DFT results

We ran r2SCAN on WBeN₂ [P3m1] and found that its volume is 9.0 Å³ per atom.